{"formula": "Ca2SeF2", "sg": "P-3m1", "case": "on the lattice of Ca2SF2", "xc": "r²SCAN", "shear modulus (Hill average) [GPa]": 44.27, "Young's modulus (Hill average) [GPa]": 113.4, "elastic constant C11 [GPa]": 128.7, "elastic constant C12 [GPa]": 52.85, "elastic constant C13 [GPa]": 65.35}
{"formula": "ZrPtSi₃", "sg": "P2/m", "xc": "PET-OMat-S (machine-learned potential)", "shear modulus (Hill average) [GPa]": 62.76, "Young's modulus (Hill average) [GPa]": 164.3, "Poisson's ratio (Hill average)": 0.309, "longitudinal speed of sound in a polycrystal [km/s]": 5.570, "transverse speed of sound in a polycrystal [km/s]": 2.927, "elastic Debye temperature [K]": 380.5}
{"formula": "Ag₇Ni₃", "sg": "C2/m", "xc": "EAM (force field)", "shear modulus (Hill average) [GPa]": 30.68, "Young's modulus (Hill average) [GPa]": 84.25, "Poisson's ratio (Hill average)": 0.373, "longitudinal speed of sound in a polycrystal [km/s]": 3.902, "transverse speed of sound in a polycrystal [km/s]": 1.756, "elastic Debye temperature [K]": 236.3}
{"formula": "Mn7CuN2", "sg": "P4/mmm", "xc": "MACE-MPA-0 (machine-learned potential)", "shear modulus (Hill average) [GPa]": 89.08, "Young's modulus (Hill average) [GPa]": 224.8, "elastic constant C11 [GPa]": 297.2, "elastic constant C12 [GPa]": 85.18, "elastic constant C13 [GPa]": 90.30, "elastic constant C33 [GPa]": 289.1}
{"formula": "Al₂Si₄Se₁₁", "sg": "P-1", "xc": "SevenNet-l3i5+D3(BJ) (machine-learned potential)", "shear modulus (Hill average) [GPa]": 11.31, "Young's modulus (Hill average) [GPa]": 28.21, "Poisson's ratio (Hill average)": 0.247}
{"formula": "SnGe₅SeTe₅", "sg": "Cm", "xc": "PET-OMat-S (machine-learned potential)", "shear modulus (Hill average) [GPa]": 18.35, "Young's modulus (Hill average) [GPa]": 45.81, "Poisson's ratio (Hill average)": 0.248, "longitudinal speed of sound in a polycrystal [km/s]": 3.071, "transverse speed of sound in a polycrystal [km/s]": 1.778, "elastic Debye temperature [K]": 192.2}
{"formula": "ordered In₀.₅Ga₀.₂₅Al₀.₂₅As", "sg": "P3m1", "xc": "PET-OMAD-S (machine-learned potential)", "shear modulus (Hill average) [GPa]": 28.95, "Young's modulus (Hill average) [GPa]": 74.63, "elastic constant C11 [GPa]": 99.34, "elastic constant C12 [GPa]": 43.74, "elastic constant C13 [GPa]": 31.20, "elastic constant C33 [GPa]": 119.4}
{"formula": "Pb₃CdS₄", "sg": "P4/mmm", "xc": "PET-MAD-S 1.6 (machine-learned potential)", "shear modulus (Hill average) [GPa]": 27.09, "Young's modulus (Hill average) [GPa]": 70.20, "elastic constant C11 [GPa]": 90.59, "elastic constant C12 [GPa]": 54.51, "elastic constant C13 [GPa]": 24.39, "elastic constant C33 [GPa]": 127.3}
{"formula": "CsInCdCl6", "sg": "P312", "xc": "PET-OMAD-S (machine-learned potential)", "shear modulus (Hill average) [GPa]": 5.83, "Young's modulus (Hill average) [GPa]": 15.59, "elastic constant C11 [GPa]": 30.38, "elastic constant C12 [GPa]": 15.80, "elastic constant C13 [GPa]": 11.12, "elastic constant C33 [GPa]": 16.24}
{"formula": "CdNi₂Br₆", "sg": "P-31m", "xc": "rVV10", "shear modulus (Hill average) [GPa]": 11.24, "Young's modulus (Hill average) [GPa]": 29.56, "elastic constant C11 [GPa]": 69.14, "elastic constant C12 [GPa]": 24.51, "elastic constant C13 [GPa]": 12.26, "elastic constant C33 [GPa]": 29.55}
{"formula": "half-Heusler TiNiSn", "sg": "F-43m", "observed": "shear modulus = 67.5 GPa (half-Heusler, isotropic polycrystal, printed as c44, RUS), Young's modulus = 171.6 GPa (half-Heusler, polycrystal, hot-pressed, RUS), Poisson's ratio = 0.271 (half-Heusler, polycrystal, hot-pressed)", "xc": "SevenNet-0 (machine-learned potential)", "shear modulus (Hill average) [GPa]": 34.91, "Young's modulus (Hill average) [GPa]": 95.70, "elastic constant C11 [GPa]": 186.4, "elastic constant C12 [GPa]": 91.51, "elastic constant C44 [GPa]": 28.37, "Poisson's ratio (Hill average)": 0.370}
{"formula": "Fe₄PtPd", "sg": "F-43m", "xc": "EAM (force field)", "shear modulus (Hill average) [GPa]": 86.65, "Young's modulus (Hill average) [GPa]": 229.2, "elastic constant C11 [GPa]": 309.9, "elastic constant C12 [GPa]": 168.3, "elastic constant C44 [GPa]": 99.17, "Poisson's ratio (Hill average)": 0.323}
{"formula": "ordered K₀.₅Na₀.₅NbSe₃", "sg": "Cmm2", "xc": "MACE-MPA-0 (machine-learned potential)", "shear modulus (Hill average) [GPa]": 10.29, "Young's modulus (Hill average) [GPa]": 26.98, "Poisson's ratio (Hill average)": 0.311, "longitudinal speed of sound in a polycrystal [km/s]": 2.910, "transverse speed of sound in a polycrystal [km/s]": 1.524, "elastic Debye temperature [K]": 169.1}
{"formula": "ScTaRuIn", "sg": "P4mm", "xc": "PET-MAD-S 1.6 (machine-learned potential)", "shear modulus (Hill average) [GPa]": 54.87, "Young's modulus (Hill average) [GPa]": 140.4, "elastic constant C11 [GPa]": 236.3, "elastic constant C12 [GPa]": 62.89, "elastic constant C13 [GPa]": 56.33, "elastic constant C33 [GPa]": 153.4}
{"formula": "Pt₂Al", "sg": "I4/mmm", "xc": "PET-MAD-S 1.6 (machine-learned potential)", "shear modulus (Hill average) [GPa]": 73.37, "Young's modulus (Hill average) [GPa]": 193.9, "Poisson's ratio (Hill average)": 0.321, "longitudinal speed of sound in a polycrystal [km/s]": 4.202, "transverse speed of sound in a polycrystal [km/s]": 2.157, "elastic Debye temperature [K]": 294.0}
{"formula": "Ta₅AlC₂", "sg": "P-6m2", "xc": "PET-OMAD-S (machine-learned potential)", "shear modulus (Hill average) [GPa]": 47.82, "Young's modulus (Hill average) [GPa]": 133.0, "elastic constant C11 [GPa]": 286.4, "elastic constant C12 [GPa]": 193.1, "elastic constant C13 [GPa]": 123.5, "elastic constant C33 [GPa]": 363.6}
{"formula": "Ir3Rh3Al2", "sg": "Pmmm", "xc": "MACE-MPA-0 (machine-learned potential)", "shear modulus (Hill average) [GPa]": 97.96, "Young's modulus (Hill average) [GPa]": 260.1, "Poisson's ratio (Hill average)": 0.328, "longitudinal speed of sound in a polycrystal [km/s]": 5.287, "transverse speed of sound in a polycrystal [km/s]": 2.678, "elastic Debye temperature [K]": 368.4}
{"formula": "Ca₂Cu₃PdGe₂P₂", "sg": "C2", "xc": "PET-OMat-S (machine-learned potential)", "shear modulus (Hill average) [GPa]": 43.53, "Young's modulus (Hill average) [GPa]": 112.1, "Poisson's ratio (Hill average)": 0.288, "longitudinal speed of sound in a polycrystal [km/s]": 5.053, "transverse speed of sound in a polycrystal [km/s]": 2.758, "elastic Debye temperature [K]": 356.5}
{"formula": "BaCdO₂", "sg": "P4/mmm", "xc": "MACE-MPA-0 (machine-learned potential)", "shear modulus (Hill average) [GPa]": 34.66, "Young's modulus (Hill average) [GPa]": 90.28, "elastic constant C11 [GPa]": 120.1, "elastic constant C12 [GPa]": 52.43, "elastic constant C13 [GPa]": 51.87, "elastic constant C33 [GPa]": 133.4}
{"formula": "Ca₂PdH₄", "sg": "I4/mmm", "xc": "PET-MAD-S 1.6 (machine-learned potential)", "shear modulus (Hill average) [GPa]": 29.53, "Young's modulus (Hill average) [GPa]": 73.16, "elastic constant C11 [GPa]": 98.06, "elastic constant C12 [GPa]": 16.87, "elastic constant C13 [GPa]": 23.64, "elastic constant C33 [GPa]": 95.73}
{"formula": "La₂AgSi", "sg": "Fm-3m", "xc": "optB86b-vdW", "remark": "doubtful: differences from other cells or methods may come from unequal k-meshes, smearings or other settings", "shear modulus (Hill average) [GPa]": 22.05, "Young's modulus (Hill average) [GPa]": 59.26, "elastic constant C11 [GPa]": 84.31, "elastic constant C12 [GPa]": 52.58, "elastic constant C44 [GPa]": 27.49}
{"formula": "SiSn", "sg": "P63mc", "xc": "r²SCAN", "shear modulus (Hill average) [GPa]": 42.38, "Young's modulus (Hill average) [GPa]": 104.2, "elastic constant C11 [GPa]": 125.9, "elastic constant C12 [GPa]": 38.82, "elastic constant C13 [GPa]": 27.02}
{"formula": "LaZnPO", "sg": "R-3m", "xc": "MACE-MPA-0 (machine-learned potential)", "shear modulus (Hill average) [GPa]": 48.49, "Young's modulus (Hill average) [GPa]": 125.8, "elastic constant C11 [GPa]": 162.0, "elastic constant C12 [GPa]": 72.52, "elastic constant C13 [GPa]": 65.62, "elastic constant C33 [GPa]": 203.8}
{"formula": "YGeTaO₆", "sg": "P-31c", "xc": "SevenNet-l3i5 (machine-learned potential)", "shear modulus (Hill average) [GPa]": 68.16, "Young's modulus (Hill average) [GPa]": 178.1, "elastic constant C11 [GPa]": 287.9, "elastic constant C12 [GPa]": 132.5, "elastic constant C13 [GPa]": 100.2, "elastic constant C33 [GPa]": 183.8}